Simulation summary

- cobalt niobium germanide CoNbGe2 [P4/nmm], (1 0 0) surface, 12.9-Å-thick slab: HSE06 DOS near EF (about ±0.2 eV) 0.326 states/eV per atom
- NbSi2C3 [Imm2]: PBEsol DOS near EF (about ±0.2 eV) 0.398 states/eV per atom, G_VRH 85.25 GPa, VRH Young's modulus 224.7 GPa, Poisson's ratio (Hill) 0.318, longitudinal wave velocity of the polycrystalline aggregate 8.463 km s⁻¹, vt (polycrystal) 4.372 km s⁻¹
- Nb5Sn [Cmmm], (100) surface, 4.6 Å film: EV93 DOS near EF (about ±0.2 eV) 0.869 states/eV per atom
- VPd2 [Immm], (100) surface, 4.0 Å film: PBEsol+SOC DOS near EF (about ±0.2 eV) 1.241 states/eV per atom, largest local spin magnetic moment μ_spin 1.309 μB, maximum absolute m_orb over all atomic sites 0.045 μB
- Ta3Mo intermetallic [I4/mmm]: r2SCAN DOS near EF (about ±0.2 eV) 1.006 states/eV per atom
- ZrPdSi [P-62m]: HSE06 DOS near EF (about ±0.2 eV) 0.313 states/eV per atom
- Zr6NO2 [Pnnm], (0 0 1) surface, 9.7-Å-thick slab: r2SCAN DOS near EF (about ±0.2 eV) 0.663 states/eV per atom
- Rh2Pt7 [P-31m], (10-10) surface, 4.1 Å film: PBEsol DOS near EF (about ±0.2 eV) 2.613 states/eV per atom
- MgPtPd4 intermetallic [Cmmm], (0 1 0) surface, 11.6-Å-thick slab: SOGGA DOS near EF (about ±0.2 eV) 1.171 states/eV per atom
- MgPd3P [P21/m], (010) surface, 7.8 Å film: SOGGA DOS near EF (about ±0.2 eV) 0.544 states/eV per atom
- Mo6Ag intermetallic [Fmmm], (1 0 0) surface, 7.8-Å-thick slab: r2SCAN+SOC DOS near EF (about ±0.2 eV) 0.846 states/eV per atom
- tin arsenide SnAs, (100)-cut slab, ~8 Å thick: r2SCAN DOS near EF (about ±0.2 eV) 0.494 states/eV per atom
- Zr5Ga3 intermetallic [I4/mcm], (1 0 1) surface, 4.8-Å-thick slab: PBEsol DOS near EF (about ±0.2 eV) 1.079 states/eV per atom
- LuAg4 [I4/m], (101) surface, 10.5 Å film: r2SCAN+SOC (remark: doubtful) DOS near EF (about ±0.2 eV) 0.452 states/eV per atom
- Rh6CoPt2 intermetallic, (100)-cut slab, thickness ≈ 11 Å, indices referred to the ordered cell, Ru substituted for the outermost Rh: HSE06 DOS near EF (about ±0.2 eV) 0.572 states/eV per atom, spin polarization near the Fermi level -5.18 %, largest local spin magnetic moment μ_spin 2.483 μB
- InAu2Sb [R-3m]: optB88-vdW DOS near EF (about ±0.2 eV) 0.452 states/eV per atom, average band velocity magnitude at EF 10.73 10⁵ m/s
- LaFe intermetallic [R-3m]: PBEsol DOS near EF (about ±0.2 eV) 1.041 states/eV per atom, average band velocity magnitude at EF 2.564 10⁵ m/s, spin polarization near the Fermi level 2.00 %, G_VRH 8.82 GPa, VRH Young's modulus 24.03 GPa, C11 95.03 GPa
- W2Mo13 [P-1], (010) surface, 12.8 Å film: PBEsol (remark: doubtful: a label or description may not fit the structure that was computed) DOS near EF (about ±0.2 eV) 0.717 states/eV per atom
- Ti3Cu4Si2 [P-62m], (10-10) surface, 20.9 Å film: vdW-DF3-opt2 DOS near EF (about ±0.2 eV) 0.557 states/eV per atom
- Ti3Ru [Cmcm], (010) surface, 13.3 Å film: HSE12s DOS near EF (about ±0.2 eV) 0.679 states/eV per atom
- V2CoPd intermetallic [P4/mmm]: PBEsol DOS near EF (about ±0.2 eV) 1.121 states/eV per atom, average band velocity magnitude at EF 3.174 10⁵ m/s, G_VRH 95.56 GPa, VRH Young's modulus 252.5 GPa, C11 430.2 GPa, C12 107.3 GPa
- MgPt2Zn2Ga2 intermetallic [R-3m], (11-20) surface, 10.8-Å-thick slab: BEEF-vdW DOS near EF (about ±0.2 eV) 0.393 states/eV per atom
- TiPd intermetallic [P4/mmm]: WC DOS near EF (about ±0.2 eV) 1.158 states/eV per atom, average band velocity magnitude at EF 3.756 10⁵ m/s
- vanadium carbide V3C, (100)-cut slab, thickness ≈ 8 Å, W substituted for the outermost V: HSE06 DOS near EF (about ±0.2 eV) 0.379 states/eV per atom
- CoPd5 intermetallic [Cmmm]: HSE03 DOS near EF (about ±0.2 eV) 0.418 states/eV per atom, spin polarization near the Fermi level -48.41 %, largest local spin magnetic moment μ_spin 2.543 μB
- magnesium hafnium sulfide MgHf2S4 [C2/m], (0 0 1) surface, 11.0-Å-thick slab: HSE12s (remark: doubtful) DOS near EF (about ±0.2 eV) 0.354 states/eV per atom
- yttrium copper phosphide YCuP [P-6m2]: r2SCAN+SOC DOS near EF (about ±0.2 eV) 0.425 states/eV per atom, average band velocity magnitude at EF 4.736 10⁵ m/s
- Ca2AuGa intermetallic [Amm2], (0 1 0) surface, 6.1-Å-thick slab: HSE06 DOS near EF (about ±0.2 eV) 0.661 states/eV per atom
- FeIrB, (100) film, about 8 Å thick (on the ordered crystal's own axes): HSE06 DOS near EF (about ±0.2 eV) 0.269 states/eV per atom, spin polarization near the Fermi level 7.74 %, largest local spin magnetic moment μ_spin 3.201 μB
- Ni2CuAl intermetallic [Pmmm], (1 1 0) surface, 4.1-Å-thick slab: PBEsol DOS near EF (about ±0.2 eV) 0.665 states/eV per atom
- hafnium zirconium tungsten carbide HfZrW2C4 [C2/m]: r2SCAN+SOC DOS near EF (about ±0.2 eV) 0.279 states/eV per atom
- InAlAsSb [Pmmn], (1 0 0) surface, 17.5-Å-thick slab: HISS (remark: doubtful) DOS near EF (about ±0.2 eV) 0.296 states/eV per atom